Computed values

Within PBEsol, TaVPt14 [P4/mmm, tetragonal] is found to have a density of states within about 0.4 eV of the Fermi level of 0.982 states/eV per atom.

a MgAuSb(110) slab [F-43m, cubic] (thickness t = 13.7 Å) was studied in HSE06 (remark: doubtful: it includes the strain energy of another functional's geometry), where its surface energy equals 0.65 J/m2.

The (110) surface of RhSn4 [Ccce] (8.3 Å film) was studied in LDA, where its computed band gap equals 0.00 eV.

Within PBEsol, a neutral Ge vacancy in Zr3Ge2 [P4/mbm] (30-atom cell, Zr-rich) is found to have a formation energy of 1.35 eV.

Within r²SCAN, a Ta2RuSi2(100) slab [C2/m, monoclinic] (thickness t = 8.6 Å) is found to have a work function of 4.21 eV.

Ti2RhN [R-3m] was studied in r²SCAN, where its lattice constant a equals 2.940 Å and its lattice constant c equals 19.72 Å.

Ti3Co2Si3 [Cmcm] was studied in LDA (remark: doubtful: it includes the strain energy of another functional's geometry), where its formation energy equals -0.87 eV/atom.

Within HSE12s, Sr2Ag2In [C2/c] is found to have a computed band gap of 0.00 eV.

Within r²SCAN+D3(BJ), Ag3ICl2Br6 [C2/m] is found to have a hole mass (harmonic mean over directions) of 1.104 m_e.

Within vdW-DF2, a 2D sheet of SiSbTe3 [R-3, rhombohedral] (4 ML) is found to have an ionization energy of 4.77 eV.

Within LDA, the (100) surface of WPd2 [Immm] (6.9 Å film) is found to have a density of states within about 0.2 eV of the Fermi level of 0.981 states/eV per atom.

a BaCu2Sb2Se6(010) slab [P-1, triclinic] (thickness t = 6.8 Å) was studied in HSE06, where its computed band gap equals 1.20 eV.

Within vdW-DF3-opt1, a substitutional Bi impurity at the Ge site in Hf2Ge [I4/mcm, tetragonal] (sublattice concentration 1/8) is found to have a density of states within about 0.4 eV of the Fermi level of 0.430 states/eV per atom.

Within PBEsol, a (001) slab of BaSnBi2 (with a thickness of about 9 Å, orientation given in the ordered crystal's own axes) is found to have a work function of 3.88 eV.

Within r²SCAN+D3(BJ)-ATM, a substitutional Sn impurity at the Nb site in Cs2AgNbSe4 [Fddd, orthorhombic] (sublattice concentration 1/4) (remark: doubtful: it includes the strain energy of another functional's geometry) is found to have a substitution energy of 2.99 eV.

Within SCAN+rVV10, a neutral missing Cd atom in K2CdSn [Cmcm, orthorhombic] (pure-element reservoirs, 32-atom supercell) (remark: doubtful: it includes the strain energy of another functional's geometry) is found to have a formation energy of 1.43 eV.